{"compound": "monoclinic Mn3Ga4", "space_group": "No. 12", "system": "(31-1) surface plane", "method": "r2SCAN", "surface energy γ [J/m2]": 1.12}
{"compound": "rhombohedral Cs2Pt(BrO3)6", "space_group": "No. 148", "method": "HSE06", "calculated energy gap [eV]": 4.21}
{"compound": "tetragonal Tm2PbTe", "space_group": "No. 141", "system": "(100) surface plane", "method": "r2SCAN+rVV10", "surface energy γ [J/m2]": 0.76}
{"compound": "orthorhombic CaIn2O4", "space_group": "No. 62", "method": "the study of doping limits (r2SCAN, against HSE06's band edges)", "p-type doping limit relative to the valence band maximum [eV]": 0.95, "n-type dopability limit below the conduction-band minimum (CBM) [eV]": -0.18}
{"compound": "orthorhombic Ti2TaC3", "space_group": "No. 62", "system": "(010) surface plane", "method": "r2SCAN", "r2SCAN-calculated hydrogen adsorption energy ΔE_H [eV]": -0.16, "r²SCAN adsorption energy of OH [eV]": -0.399, "atomic hydrogen adsorption energy minus OH adsorption energy from the r²SCAN meta-GGA [eV]": 0.24}
{"compound": "MoRh2", "space_group": "Cmcm", "method": "r2SCAN", "incompressibility [GPa]": 292}
{"compound": "kesterite CuZn2InS4", "method": "HSE06", "calculated E_g^dir [eV]": 2.03, "bandgap calculated with spin–orbit coupling (SOC) [eV]": 2.02, "mass per unit volume [g/cm^3]": 4.38, "ΔE vs. competing phases [meV atom⁻¹]": 2}
{"compound": "Lu2Fe3Al", "space_group": "R-3m", "system": "(01-15) surface", "method": "r2SCAN", "surface energy γ [J/m2]": 1.71}
{"compound": "orthorhombic LaGeSb", "space_group": "No. 63", "method": "r2SCAN", "calculated energy gap [eV]": 0.00}
{"compound": "Ba4In2Te2Se5", "space_group": "P4/mbm", "method": "HSE06", "calculated E_g^dir [eV]": 2.71, "bandgap calculated with spin–orbit coupling (SOC) [eV]": 2.49}
{"compound": "SrMg9Pt2", "space_group": "I41/amd", "method": "r2SCAN", "surface energy for the energetically favored orientation and termination [J/m2]": 0.67}
{"compound": "orthorhombic Sc2Te3", "space_group": "No. 70", "method": "derived from HSE06, and from the study of doping limits (r2SCAN+rVV10, against HSE06's band edges)", "width of the Fermi-level window between the doping limits [eV]": 1.57}
{"compound": "Hf2NbSi2", "space_group": "P4/mbm", "system": "(210) surface", "method": "r2SCAN", "surface energy γ [J/m2]": 2.59}
{"compound": "rhombohedral In2BiTe", "space_group": "No. 166", "system": "(10-17) surface plane", "method": "RPBE", "surface energy γ [J/m2]": 0.10}
{"compound": "orthorhombic Mn3Ge", "space_group": "No. 63", "method": "r2SCAN", "atomic volume [A^3/atom]": 15.0}
{"compound": "monoclinic Al2Te2Se", "space_group": "No. 9", "system": "(10-1) surface plane", "method": "r2SCAN+rVV10", "surface energy γ [J/m2]": 0.53}